Simulation summary

Task: estimate the harmonic transition-state theory on rev-vdW-DF2 result for the reaction Ru(cymene)(tmm)* → Ru(CH2C(CH)CH2)(cymene)* + H* on Ru(0001) precovered with 1.9 tmm per nm² (1.59 nm² cell, cymene: p-cymene, tmm: trimethylenemethane) (remark: this method missed its lab check on clean surfaces' barriers; the barrier may be too low, as DFT didn't follow the whole path; any barrier to entering the layer is left out; may be too fast, as any rise to the separated fragments isn't counted).
Answer: log10 of the reaction probability per collision from the gas (300 °C, if the layer doesn't block it) -0.1

Q: What does harmonic transition-state theory on optB88-vdW//rev-vdW-DF2 give for the surface reaction (CH3)3CNH2(ad) → (CH3)3CNH(ad) + H(ad) on ethylbenzene-modified Mo(110) (1.7 molecules nm⁻²) (1.75 nm² cell, PhEt: ethylbenzene) (remark: the same calculation in rev-vdW-DF2 missed its lab check on clean surfaces' barriers; the barrier may be too high, as the path starts above the reactants' lowest state; the layer rearranges into a higher form than its reference, and a lower one may exist; the search may have missed a lower arrangement of the layer; any barrier to entering the layer is left out; may be too fast, as any rise to the separated fragments isn't counted)?
A: The log10 of the reaction probability per collision from the gas (300 °C, if the layer doesn't block it) is -1.0.

Q: What does harmonic transition-state theory on RPBE//rev-vdW-DF2 give for the decomposition of surface-bound Ir(CH2CHCH2)3 to surface-bound Ir(CH2CHCH2)2(CH2CCH2) and H on Ir(111) with 3.1 coadsorbed CH2CHCH2 per nm² (surface cell area 1.61 nm²) (remark: any barrier to entering the layer is left out; may be too fast, as any rise to the separated fragments isn't counted)?
A: The log10 of the reaction probability per collision from the gas (300 °C, if the layer doesn't block it) is -27.8.